Simulation summary

(100) PbFCl-type BaFI surface, 9.2 Å film by AM05 => calculated minimum direct energy gap 4.328 eV
LaMn2SiN [Cmcm], (100) surface, 3.8 Å film by N12 (remark: not the ground state) => E_vac − EF 3.05 eV
Na2YAgI6 [R3], neutral Na interstitial, 30-atom cell by HSE (remark: doubtful) => net spin magnetisation per cell 1 μB
pyrochlore In2Si2O7, Co on the In site (CoIn), 1 in 8 by r²SCAN => unit-cell parameter a 9.394 Å, average nearest-neighbor distance at the 2-coordinate dopant site 1.912 Å, change in cell volume per atom -1.200 %
B1 Hf4 In2 N1 [P-3m1] by SCAN+rVV10 => electronic density of states near the Fermi level (within about 0.4 eV) 0.355 states/eV per atom
C2 Cl1 Cs1 N2 Ni1 [I4/mmm], Au on the Ni site (AuNi) (next to 4 C), 1 in 4 by HSE (remark: doubtful: the moment doesn't fit the electron count, so bands are partly filled on this k-mesh) => calculated largest energy gap near the Fermi level 2.329 eV, calculated energy of the lowest unoccupied state relative to the highest occupied state 0.000 eV, net spin magnetisation per cell 4 μB, highest spin moment of any atom 1.589 μB
Ba1 C1 F1 [C2/m], N on the C site (NC), 1 in 8 by GGA-PBEsol => ΔE_sub -1.28 eV
Ir1 Si1 Ta1 [Pnma] by HISS => electronic density of states near the Fermi level (within about 0.4 eV) 0.151 states/eV per atom
F6 Ni1 Rh1 [P312] by GGA-PBEsol (remark: doubtful: the smearing may have much effect on the result) => net magnetization 0.36 μB per atom
(100) Al3 Si2 Y2 surface [C2/m], 14.9 Å film by HISS => E_vac − EF 3.69 eV
(110) Al1 Ir1 Ru1 Ti1 surface [F-43m], 6.4 Å film by r²SCAN+SOC => E_vac − EF 4.65 eV
Ti2Cr2CN3 [R-3m] by GGA-PBEsol => net magnetization 0.38 μB per atom
Fe4 Mn1 O8 Zn1 [F-43m], neutral Fe vacancy (VFe), 28-atom cell, from the pure elements by HSE (remark: doubtful: it includes the strain energy of another functional's geometry) => defect formation enthalpy ΔHf 4.81 eV
S1 Sc4 [R-3m], Se on the S site (SeS), 1 in 7 by GGA-PBEsol => electronic density of states near the Fermi level (within about 0.4 eV) 1.345 states/eV per atom
Co4 Fe1 Ga3 [P4/mmm], neutral Co vacancy (VCo) (14-fold site), 32-atom cell, from the pure elements by PET-OMat-S (machine-learned potential) => defect formation enthalpy ΔHf 1.01 eV
PuO2 [Fm-3m], Cl substituting for O, 1 in 16 by r²SCAN-L => net spin magnetisation per cell 33 μB, highest spin moment of any atom 4.280 μB